| crystal | symmetry | case | lab value | theory | calculated smallest direct gap [eV] |
|---|---|---|---|---|---|
| TiBa2S3Se | Immm, orthorhombic | (010) slab, 7.3 Å thick layer | - | HSE06 | 0.970 |
| Ag2GeTe3 | Cmc21, orthorhombic | (010) slab, 11.4 Å thick layer | - | HSE06 | 1.198 |
| La2LiSbO6 | P21/c, monoclinic | - | - | vdW-DF-cx | 4.421 |
| rutile MgF2 | - | - | band gap = 12.2 eV | PBEsol | 6.891 |
| Sn4GeS5Se5 | Cm | sheet, 2 layers | - | rVV10 | 0.421 |
| SnRbCl3 | P21/m, monoclinic | (100) slab, 10.9 Å thick layer | - | HSE06 | 4.330 |
| KAuC2 | P4/mmm | (110) surface, 9.0 Å film | - | HSE06 | 2.911 |
| CdPb4Te5 | C2/m, monoclinic | (100) slab, 7.7 Å thick layer | - | HSE06 | 1.046 |
| SnCdRb2Te4 | I-42m, tetragonal | (100) slab, 13.1 Å thick layer | - | HISS | 2.173 |
| ordered In0.4Al0.6P | C2, monoclinic | (100) slab, 17.8 Å thick layer | - | HSE06 | 1.897 |
| Al2InP2As | Cm, monoclinic | (010) slab, 10.0 Å thick layer | - | HSE06 | 1.990 |
| monoclinic ScOF | P21/c | (010) surface, 7.7 Å film | - | HSE06 | 3.543 |